{"formula": "Cl2 F1 La1", "sg": "R3m", "case": "+1.5% strain along [1-100], no Poisson relaxation", "xc": "rev-vdW-DF2", "remark": "doubtful: the pseudopotential, basis or grid may have caused an error", "conduction-band effective mass [mₑ]": 2.77}
{"formula": "Co1 O2 Pt1", "sg": "R-3m", "case": "+2.25% shear, axes [1-100] and [0001]", "xc": "SOGGA11", "density of states N(E) averaged over approximately E_F ± 0.2 eV [states/eV per atom]": 0.176, "Fermi-surface average of v_F [10⁵ m/s]": 6.260, "energy relative to the unstrained structure [meV/atom]": 1.210, "shearing stress (τ) [GPa]": 1.678}
{"formula": "As5 B6 Sb1", "sg": "Pm", "case": "-2% (100) biaxial strain", "xc": "r²SCAN", "average volume per atom [Å³/atom]": 13.9}
{"formula": "Ni5Al2In", "sg": "Cmmm", "xc": "r²SCAN", "unit cell dimension a [Å]": 6.912, "unit-cell edge length b [Å]": 7.599, "lattice constant c [Å]": 3.735, "D_calc [g/cm^3]": 7.825, "mean NN distance [Å]": 2.468}
{"formula": "Fe6GaAl", "sg": "P4/mmm", "xc": "PBEsol+DMFT", "maximum long-time d-shell magnetic moment in the paramagnetic phase [μB]": 1.767, "maximum instantaneous local moment of a d shell [μB]": 2.315}
{"formula": "C14H12N2O4", "sg": "P-1", "case": "under 1.5 GPa", "xc": "sX-LDA", "remark": "doubtful: the cell's symmetry or starting geometry may have kept it from a lower structure", "conduction-band effective mass [mₑ]": 2.35}
{"formula": "Mo1 S6 Sn1 W1", "sg": "P3m1", "xc": "SOGGA", "remark": "doubtful: it includes the strain energy of another functional's geometry", "formation energy per atom [eV/atom]": -0.48}
{"formula": "Ag5 La1 Te4", "sg": "C2/m", "xc": "r²SCAN-L", "calculated VBM–CBM gap [eV]": 0.32}